Calculated properties

Pb₅ZnSe₆ in C2/m, no. 12 by r²SCAN → electron effective mass 0.24 m_e
Mg₄In₂AsPN₈ in Pm, no. 6 by r²SCAN → electron effective mass 0.25 m_e
K₃Rb₃H₄Br₂ in C2, no. 5 by r2SCAN+D4+SOC → electron effective mass 0.65 m_e
C₇H₇NO₂Se₄ in P2₁/c, no. 14 by r2SCAN+D3(BJ) (remark: doubtful) → electron effective mass 3.20 m_e
CaHfO₃ in R3̄, no. 148 by HLE17 → electron effective mass 1.87 m_e
Hf₂ZrTiO₈ in Pm, no. 6 by PBEsol → electron effective mass 1.25 m_e
AgZnSeH in R3̄m, no. 166 by LDA → electron effective mass 0.33 m_e
K2NiF4-type Ca₂GeO₄ by SCAN → electron effective mass 0.43 m_e
BaPb₃S₄ in P4/mmm, no. 123 by MS0 → electron effective mass 0.19 m_e
BeZn₃S₃Se in P3m1, no. 156 by LDA → electron effective mass 0.19 m_e
YAlCO in R3̄m, no. 166, -1.6% uniaxial strain along [11-20] by r²SCAN (remark: doubtful) → electron effective mass 0.39 m_e
SrCaMgPAs in Cmc21, +1.2% biaxial strain in the (100) plane by GLLB-SC → electron effective mass 0.39 m_e
LaTiNO2 in Pmma by mBJ (remark: doubtful: the result may have an error that comes from the set-up or the analysis) → electron effective mass 0.71 m_e
CaInBr₃ in Pnma, no. 62 by r²SCAN → electron effective mass 0.65 m_e
hexagonal Y₂O₃ in P3̄m1, no. 164, -1% uniaxial strain along [11-20] by HSE06 → electron effective mass 0.76 m_e
Bi₂Te₃ in P3̄m1, no. 164, -2% biaxial strain in the (0001) plane by PBEsol+D3(BJ) → electron effective mass 0.11 m_e [expt.: unstrained Bi2Te3 (tetradymite, R-3m): electron mass 0.58 m_e (density-of-states)]
CH₄N₂Te in P2₁2₁2, no. 18, at 0.5 GPa by r2SCAN+rVV10 (remark: doubtful) → electron effective mass 1.29 m_e
CdMgSeTe in R3m, no. 160 by HSE06 → electron effective mass 0.16 m_e
GeClF₃ in Cmc2₁, no. 36, at 3 GPa by PBEsol+D3(BJ) → electron effective mass 0.57 m_e
Rb₂CaSe₂O₈ in R3̄m, no. 166, on the lattice of Rb2PbSe2O8 by revTPSS → electron effective mass 0.51 m_e
W₃Se₂Te₄ in P3m1, no. 156, +1.6% uniaxial strain along [1-100] by PBEsol → electron effective mass 0.43 m_e
ScO₂ in C2/m, no. 12 by BLYP → electron effective mass 1.57 m_e
MgCa₂ZnO₄ in Pmm2, no. 25 by rev-vdW-DF2 → electron effective mass 0.30 m_e
Rb2GeClBr5 in I4mm, +0.8% biaxial strain in the (001) plane by GLLB-SC → electron effective mass 0.53 m_e